Simulation summary

compound & case & theory & remark & result \\
\hline
α-cristobalite SiO$_{2}$(101) with a single-silanol density of 4.9 nm⁻² & reaction O-Si(SiCl3)Cl2* + H2O → O-SiCl2(OH)* + SiHCl3 (co-reactant's ligand exchange; following O-H* + Si2Cl6 → O-Si(SiCl3)Cl2* + HCl; the grafted Si is bonded to one O of the surface; SiCl3 = trichlorosilyl), 1.63 nm² cell & RPBE//r2SCAN+rVV10 & r2SCAN+rVV10 missed its lab check on barriers; a higher saddle may lie on the way; other bonds change too & energy barrier relative to the adsorbed reactants 2.00 eV; relative energy of the TS (separated reactants = 0) 1.59 eV; transition-state energy relative to the adsorbed products 2.49 eV \\
otherwise H-terminated Si(001)-(2×1) & reaction SiH3* → SiH* + H2(g) (elimination from an adsorbed fragment; the group's H leaves with one of its own H atoms) at the two atoms of one dimer (Si-SiH3 and Si-H), 2.36 nm² cell & HSE06-D3(BJ)//r2SCAN+rVV10 & not checked against measurements & E$_{act}$, greatest rise from an energy minimum to a first-order saddle point 2.16 eV; back-reaction barrier (largest minimum-to-saddle climb) 0.16 eV \\
GaN (10-10) surface, otherwise clean & reaction OH* + H* → O* + H2(g) (elimination from an adsorbed fragment; the group's H leaves with the other site's H, and its O atom bonds to that site) at two bonded surface atoms (Ga-OH and N-H), 1.32 nm² cell & rev-vdW-DF2//r2SCAN+rVV10 & not checked against measurements & reaction barrier 4.47 eV; back-reaction barrier (largest minimum-to-saddle climb) 0.38 eV \\
Ge(100) (2×1) surface with two H per dimer, one on each dimer atom & reaction Ge-H* + SiCl4 → Ge-Cl* + SiHCl3 (ligand's swap with surface hydrogen), 1.28 nm² cell & r2SCAN+rVV10 & not checked against measurements & activation barrier relative to the adsorbed state 1.50 eV; saddle-point energy relative to the separated reactants 1.16 eV; barrier for the back reaction of the adsorbed products 1.38 eV; max(E$_{j}$ − E$_{i}$) over all states i and later states j of the reaction path, including the desorbed state 1.50 eV \\
α-AlF$_{3}$(01-12), five-coordinated site & ligand transfer F* + HBr → Br* + HF, which hands Br to a top Al atom (originally bonded to 5 F), 1.92 nm² cell & HSE06-D3(BJ)//r2SCAN+rVV10 & r2SCAN+rVV10 missed its lab check on barriers; no saddle was found; the ligand ends on another atom & activation barrier relative to the adsorbed state 1.17 eV \\
−3.0% biaxially strained clean GaAs(110) & reaction PH3(g) → PH2* + H* (dissociative adsorption; PH2 goes to the Ga atom and H to the As atom) at two bonded surface atoms (bare Ga and bare As), 1.27 nm² cell & r2SCAN+rVV10 & this method missed its lab check on barriers & activation barrier relative to the adsorbed state 1.47 eV; saddle-point energy relative to the separated reactants 0.67 eV; reverse reaction barrier 1.14 eV \\
β-Si$_{3}$N$_{4}$(0001) surface terminated with 6.0 F and 6.0 NH per nm² & ligand transfer F* + SOCl2 → Cl* + SOFCl, which hands Cl to a top Si atom (originally bonded to 3 N and 1 F), 1.50 nm² cell & RPBE//r2SCAN+rVV10 & r2SCAN+rVV10 missed its lab check on barriers; a lower path may exist & activation barrier relative to the adsorbed state 3.03 eV; transition-state energy vs. reactants at infinite separation 3.26 eV; E$_{TS}$ − E$_{products}$(ads) 2.27 eV; largest cumulative energy rise from any state to a later one on the reaction and desorption pathway 3.26 eV \\
otherwise clean 2×1-reconstructed Si(001) surface & reaction I* + H* → HI(g) (recombinative desorption) at neighbouring atoms of two dimers in one row (Si-I and Ge-H), 2.36 nm² cell & HSE06-D3(BJ)//r2SCAN+rVV10 & r2SCAN+rVV10 missed its lab check on barriers; a state with two lone dangling bonds may have a lower, spin-polarized form; no saddle was found & energy barrier 2.51 eV \\